Compound & Space group & System & Theory & Remark & Result \\
\hline
tetragonal Rb$_2$NaNbOF$_5$ & I4mm, tetragonal & - & r2SCAN+D3(BJ) & doubtful: the average over energy may be far from the value at the Fermi level itself, and can even change the other way & DOS within ~0.4 eV of E$_F$ 0.280 states/eV per atom \\
tetragonal Ru-Al compound Ru$_2$Al$_3$ & I4/mmm, tetragonal & - & HISS & - & DOS within ~0.4 eV of E$_F$ 0.182 states/eV per atom \\
TiAuZnGa & Pmmm & - & BEEF-vdW & - & DOS within ~0.4 eV of E$_F$ 0.621 states/eV per atom \\
Zr4MoIr3 & I4/mmm & - & r2SCAN & - & DOS within ~0.4 eV of E$_F$ 0.443 states/eV per atom \\
cubic elemental silver & Fm$\bar{3}$m, cubic & Ru$_{\mathrm{Ag}}$, 1/27 substitution & SCAN+rVV10 & doubtful & DOS within ~0.4 eV of E$_F$ 0.367 states/eV per atom \\
hexagonal Ti-Rh-In compound Ti$_3$Rh$_2$In$_3$ & P$\bar{6}$2m, hexagonal & neutral Ti$_{\mathrm{In}}$, supercell size: 24 atoms & optPBE-vdW & - & DOS within ~0.4 eV of E$_F$ 0.874 states/eV per atom \\
trigonal Mo-Ru-Co compound Mo$_2$Ru$_3$Co$_2$ & P3m1, trigonal & W$_{\mathrm{Mo}}$ (site 2 of 4), doped with 25% tungsten & BLYP & doubtful & DOS within ~0.4 eV of E$_F$ 1.069 states/eV per atom; spin polarization near the Fermi level -5.73 %; total magnetic moment per cell 2.892 Bohr magnetons; largest local magnetic moment (spin contribution) 1.463 Bohr magnetons \\
tetragonal lanthanum bismuth telluride (La$_4$Bi$_3$Te) & I4/mmm, tetragonal & Fe$_{\mathrm{Bi}}$ (site 1 of 2), 1/12 substitution & HSE06 & doubtful: a missing or small moment may come from starting with too little spin, or none & DOS within ~0.4 eV of E$_F$ 0.276 states/eV per atom \\
MoPt9In2 & P4/mmm & Cu substituting for Pt (site 3 of 4), 1 in 18 & r2SCAN & - & DOS within ~0.4 eV of E$_F$ 0.556 states/eV per atom \\
triclinic Sr-Pd-Ga compound Sr$_3$PdGa$_3$ & P$\bar{1}$, triclinic & - & r2SCAN+SOC & - & DOS within ~0.4 eV of E$_F$ 0.667 states/eV per atom \\
cubic Nb-Co compound NbCo$_2$ & Fd$\bar{3}$m, cubic & Na$_{\mathrm{Nb}}$, 1/8 substitution & MS-B86bl & - & DOS within ~0.4 eV of E$_F$ 1.220 states/eV per atom; spin polarization near the Fermi level -12.37 %; largest local magnetic moment (spin contribution) 0.882 Bohr magnetons \\
Pd8As2P & P-1 & - & r2SCAN & - & DOS within ~0.4 eV of E$_F$ 0.331 states/eV per atom \\
orthorhombic Rh-Cd compound Rh$_2$Cd$_5$ & Pbam, orthorhombic & neutral V$_{\mathrm{Cd}}$ (site 3 of 3), supercell size: 28 atoms & r2SCAN & - & DOS within ~0.4 eV of E$_F$ 0.339 states/eV per atom \\
In4SeS & C2/m & - & BLYP & - & DOS within ~0.4 eV of E$_F$ 0.192 states/eV per atom \\
monoclinic ordered Ge$_{0.5}$Si$_{6.5}$C & Cm, monoclinic & neutral V$_{\mathrm{Si}}$ (site 8 of 10), supercell size: 32 atoms & PBEsol & - & DOS within ~0.4 eV of E$_F$ 0.193 states/eV per atom \\
orthorhombic Sc-Pd-Ga compound Sc$_4$PdGa$_3$ & Pmm2, orthorhombic & neutral Sc$_{\mathrm{Ga}}$ (site 2 of 3), supercell size: 32 atoms & r2SCAN+SOC & - & DOS within ~0.4 eV of E$_F$ 0.756 states/eV per atom \\
TiNiSi & P-62m & - & HSEsol & - & DOS within ~0.4 eV of E$_F$ 0.382 states/eV per atom \\
monoclinic Ca-Au-Zn compound Ca$_3$Au$_2$Zn$_9$ & C2/m, monoclinic & neutral Au$_{\mathrm{Ca}}$ (next to 2 Au and 14 Zn), supercell size: 28 atoms & r2SCAN & - & DOS within ~0.4 eV of E$_F$ 0.354 states/eV per atom \\
tetragonal Ta-Ti-Mo-Pt compound TaTiMoPt & I4/mmm, tetragonal & - & LDA & - & DOS within ~0.4 eV of E$_F$ 0.745 states/eV per atom \\
rhombohedral chromium molybdenum vanadium oxide (Cr$_2$MoVO$_6$) & R3, rhombohedral & - & r2SCAN & - & DOS within ~0.4 eV of E$_F$ 0.240 states/eV per atom; spin polarization near the Fermi level -99.90 %; largest local magnetic moment (spin contribution) 2.477 Bohr magnetons \\
Sr2Pd & Pnma & (001) surface, 9.6 Å film & r2SCAN & - & DOS within ~0.4 eV of E$_F$ 0.646 states/eV per atom \\
B2 PdAl & Pm-3m & Hf substituting for Pd, 12.5% Hf & HSE06 & - & DOS within ~0.4 eV of E$_F$ 0.247 states/eV per atom \\
Ta6Ru7 & R-3m & neutral Ru vacancy (6-fold site), 52-atom cell & r2SCAN+SOC & - & DOS within ~0.4 eV of E$_F$ 1.051 states/eV per atom \\
tetragonal dicobalt boride & I4/mcm, tetragonal & Si$_{\mathrm{Co}}$, doped with 25% silicon & HSE06 & - & DOS within ~0.4 eV of E$_F$ 0.121 states/eV per atom; spin polarization near the Fermi level 25.07 %; total magnetic moment per cell 3.027 Bohr magnetons; largest local magnetic moment (spin contribution) 1.543 Bohr magnetons \\
martensitic NbCo$_2$Sn & - & neutral V$_{\mathrm{Sn}}$ (14-fold site), supercell size: 32 atoms & r2SCAN & - & DOS within ~0.4 eV of E$_F$ 0.280 states/eV per atom; spin polarization near the Fermi level 76.63 %; total magnetic moment per cell 19.97 Bohr magnetons; largest local magnetic moment (spin contribution) 1.396 Bohr magnetons \\
orthorhombic yttrium iron germanide (Y$_4$FeGe$_8$) & Pmm2, orthorhombic & Si$_{\mathrm{Ge}}$ (site 1 of 8), 1/16 substitution & r2SCAN & - & DOS within ~0.4 eV of E$_F$ 0.417 states/eV per atom; spin polarization near the Fermi level -16.11 % \\
Sr2PtZn3Ga4 & P-4m2 & neutral Ga vacancy (site 3 of 3), 30-atom cell & BEEF-vdW & - & DOS within ~0.4 eV of E$_F$ 0.440 states/eV per atom \\
orthorhombic lanthanum rhodium platinum phosphide (La$_2$Rh$_3$PtP$_4$) & C222, orthorhombic & - & r2SCAN+SOC & - & DOS within ~0.4 eV of E$_F$ 0.497 states/eV per atom \\
orthorhombic Zr-Pd-Zn-Al compound Zr$_3$Pd$_3$Zn$_2$Al & Amm2, orthorhombic & - & PBEsol & doubtful: it relaxed to a cell whose proportions differ from the given one's by over 8% & DOS within ~0.4 eV of E$_F$ 0.669 states/eV per atom \\
LaYNi4Ga2 & P-6m2 & - & TM & - & DOS within ~0.4 eV of E$_F$ 0.673 states/eV per atom \\
Ni2Ge & P63/mmc & Pd substituting for Ni (11-fold site), 1 in 24 & r2SCAN+rVV10 & - & DOS within ~0.4 eV of E$_F$ 0.557 states/eV per atom \\
trigonal La$_3$Se$_2$S & P$\bar{3}$m1, trigonal & - & vdW-DF3-opt2 & - & DOS within ~0.4 eV of E$_F$ 0.586 states/eV per atom \\